Simulation summary

Calculations on Mg3HgCl8 (R-3m) with r²SCAN+rVV10 yield a m_n* parallel to the (001) plane of 0.43 m_e and a m_e*[001] of 0.76 m_e.

With r²SCAN+rVV10, we obtain for Am4OBr6 (P63mc) a m_n* parallel to the (001) plane of 0.29 m_e and a m_e*[001] of 0.26 m_e.

With r²SCAN+U, we obtain for Nd3Ti3O8Se2 (P2_1/m) a m_e*[010] of 1.4 m_e, an effective electron mass at 11° to the ab-plane normal of 3.1 m_e and an electron effective mass m_e* at 11° from a of 8.2 m_e.

Calculations on BaAs (Immm) with r²SCAN+rVV10 yield a m_e*[010] of 0.32 m_e, a m_e*[001] of 0.61 m_e and an electron m* (∥ a) of 0.62 m_e.

Calculations on KNaRuBr6 (P312) with r²SCAN+rVV10 yield a m_n* parallel to the (001) plane of 3.5 m_e.

Calculations on Cs5H3At2 (C2/m) with r²SCAN+rVV10 yield an electron effective mass m_e* at 12° from a of 0.53 m_e, a m_e*[010] of 0.62 m_e and an effective electron mass at 12° to the ab-plane normal of 1.5 m_e.

Calculations on Na3Sc3PaSe8 (R-3m) with r²SCAN+rVV10 yield a m_n* parallel to the (001) plane of 0.78 m_e and a m_e*[001] of 1.2 m_e.

Calculations on K3TlY2O6 (C2/m) with DFT (r2SCAN) yield an electron effective mass m_e* at 5° from a of 0.53 m_e, a m_e*[010] of 0.56 m_e and an effective electron mass at 5° to the ab-plane normal of 0.81 m_e.

With DFT (r2SCAN), we obtain for BaSn2IF5 (Pmma) an electron m* (∥ a) of 0.33 m_e, a m_e*[010] of 0.53 m_e and a m_e*[001] of 1.1 m_e.

Calculations on La2S3 (R-3c) with r²SCAN+rVV10 yield a m_n* parallel to the (001) plane of 1.4 m_e and a m_e*[001] of 2.1 m_e.

With r²SCAN+rVV10, we obtain for CsLi2BaBr5 (P4/mmm) a m_n* parallel to the (001) plane of 0.69 m_e and a m_e*[001] of 0.75 m_e.

With r²SCAN+rVV10, we obtain for Ca2MgAs2 (Cmc2_1) an electron m* (∥ a) of 0.17 m_e, a m_e*[001] of 0.96 m_e and a m_e*[010] of 1.0 m_e.

With r²SCAN+rVV10, we obtain for C9H8Cl2O (P2_1/c) an electron effective mass perpendicular to the ab plane of 1.5 m_e, an electron m* (∥ a) of 3.6 m_e and a m_e*[010] of 3.9 m_e.

With DFT (r2SCAN), we obtain for BaCa2WN4 (Pmn2_1) a m_e*[001] of 1.0 m_e, an electron m* (∥ a) of 1.5 m_e and a m_e*[010] of 2.0 m_e.

Calculations on Zn2MnWN4 (I-42m) with DFT (r2SCAN) yield a m_n* parallel to the (001) plane of 1.1 m_e and a m_e*[001] of 0.44 m_e.

With DFT (r2SCAN), we obtain for Ag2TaV2S6 (P-1) an effective mass m_n* for electrons 26° away from [1−10] of 2.4 m_e, an effective electron mass along a direction 14° from [010] of 4.2 m_e and an effective electron mass at 16° to the ab-plane normal of 7.4 m_e.